Calculated properties

NaTaO2 (P6_3/mmc, hexagonal); SevenNet-0+D3(BJ) (machine-learned potential) (remark: without LO-TO splitting); highest-frequency Γ mode without LO–TO splitting 647 1/cm
Nb8CuNi3Ga12 (R-3m, rhombohedral); PET-OMat-S (machine-learned potential) (remark: without LO-TO splitting); highest-frequency Γ mode without LO–TO splitting 335 1/cm
Mg2PbZn2Te5 (I-4m2, tetragonal); PET-MAD-S 1.6 (machine-learned potential) (remark: without LO-TO splitting); highest-frequency Γ mode without LO–TO splitting 300 1/cm
ZnSnHg4S2Se4 (Cm, monoclinic); PET-OMat-S (machine-learned potential) (remark: without LO-TO splitting); highest-frequency Γ mode without LO–TO splitting 273 1/cm
Ba2TaTiO6 (P4/mmm, tetragonal); MACE-MPA-0 (machine-learned potential) (remark: without LO-TO splitting); highest-frequency Γ mode without LO–TO splitting 485 1/cm
Zr6PdSn (P3, trigonal); PET-OMAD-S (machine-learned potential) (remark: without LO-TO splitting); highest-frequency Γ mode without LO–TO splitting 212 1/cm
Ba2SrZr3O9 (Cmm2); SevenNet-l3i5 (machine-learned potential) (remark: without LO-TO splitting); highest-frequency Γ mode without LO–TO splitting 756 1/cm
LaPdIn2Si (I4mm, tetragonal); PET-OMat-S (machine-learned potential) (remark: without LO-TO splitting); highest-frequency Γ mode without LO–TO splitting 336 1/cm
Ru3Ni2Co2 (C2/m, monoclinic); MACE-MPA-0 (machine-learned potential) (remark: without LO-TO splitting); highest-frequency Γ mode without LO–TO splitting 221 1/cm
TiNbSb (I4/mmm, tetragonal); DFT (PBEsol) (remark: without LO-TO splitting); highest-frequency Γ mode without LO–TO splitting 263 1/cm
Cs4RuO4 (C2/m, monoclinic); MACE-MPA-0 (machine-learned potential) (remark: without LO-TO splitting); highest-frequency Γ mode without LO–TO splitting 593 1/cm
ScIn2Ga2N5 (Imm2, orthorhombic); r2SCAN meta-GGA (remark: without LO-TO splitting); highest-frequency Γ mode without LO–TO splitting 679 1/cm
MnFe2In (P4/mmm); PET-OMat-S (machine-learned potential) (remark: without LO-TO splitting); highest-frequency Γ mode without LO–TO splitting 262 1/cm
Cs2Rb2NiPdSe4 (Pmm2); DFT (PBEsol) (remark: without LO-TO splitting); highest-frequency Γ mode without LO–TO splitting 260 1/cm
BaMg2Si2O7 (C2/c, monoclinic), +4.5% (001) biaxial strain; r2SCAN meta-GGA (remark: without LO-TO splitting); highest-frequency Γ mode without LO–TO splitting 1055 1/cm
SnMoS2Se2 (Pm, monoclinic); rVV10 (remark: without LO-TO splitting); highest-frequency Γ mode without LO–TO splitting 359 1/cm
sodium niobium oxide (Pm-3m, cubic), at p = 8 GPa; r2SCAN meta-GGA (remark: without LO-TO splitting); highest-frequency Γ mode without LO–TO splitting 593 1/cm
MgSbTe2Cl (C2/m); DFT (PBEsol) (remark: without LO-TO splitting); highest-frequency Γ mode without LO–TO splitting 250 1/cm
CaMn2O8 (P-3m1, trigonal); PET-OMat-S+D3(BJ) (machine-learned potential) (remark: without LO-TO splitting); highest-frequency Γ mode without LO–TO splitting 1005 1/cm
Ba2AuP (R3m, rhombohedral); WC (remark: without LO-TO splitting); highest-frequency Γ mode without LO–TO splitting 213 1/cm
In6Se3S2 (R-3m, rhombohedral); PET-OMat-S (machine-learned potential) (remark: without LO-TO splitting); highest-frequency Γ mode without LO–TO splitting 199 1/cm
Ca2CdPt4Ge3 (P-4m2, tetragonal); HSE06 hybrid DFT (remark: without LO-TO splitting); highest-frequency Γ mode without LO–TO splitting 249 1/cm
Au3BiTe4 (C2/m, monoclinic); PET-OMat-S (machine-learned potential) (remark: without LO-TO splitting); highest-frequency Γ mode without LO–TO splitting 160 1/cm
UNi5 (F-43m, cubic), +1% (001) biaxial strain; MACE-MPA-0 (machine-learned potential) (remark: without LO-TO splitting); highest-frequency Γ mode without LO–TO splitting 329 1/cm
Cs2Cd2PBi (P4mm, tetragonal); PET-OMAD-S (machine-learned potential) (remark: without LO-TO splitting); highest-frequency Γ mode without LO–TO splitting 204 1/cm
Ga3BiTe2 (I4/mmm, tetragonal); MACE-MPA-0 (machine-learned potential) (remark: without LO-TO splitting); highest-frequency Γ mode without LO–TO splitting 126 1/cm
UAu2 (Cmcm, orthorhombic); SevenNet-0 (machine-learned potential) (remark: doubtful: it relaxed to a cell whose proportions differ from the given one's by over 8%; without LO-TO splitting); highest-frequency Γ mode without LO–TO splitting 110 1/cm
K2CdGe (Cmcm, orthorhombic); SevenNet-0 (machine-learned potential) (remark: without LO-TO splitting); highest-frequency Γ mode without LO–TO splitting 192 1/cm
Co5WSi4 (P4/mmm); DFT (PBEsol) (remark: without LO-TO splitting); highest-frequency Γ mode without LO–TO splitting 397 1/cm
Bi2S2Te (Immm, orthorhombic); DFT (PBEsol) (remark: without LO-TO splitting); highest-frequency Γ mode without LO–TO splitting 207 1/cm
FeNi7B4 (Cmm2); HSE06 hybrid DFT (remark: doubtful; without LO-TO splitting); highest-frequency Γ mode without LO–TO splitting 531 1/cm
ScInPbBr6 (P312, trigonal); DFT (PBEsol) (remark: without LO-TO splitting); highest-frequency Γ mode without LO–TO splitting 223 1/cm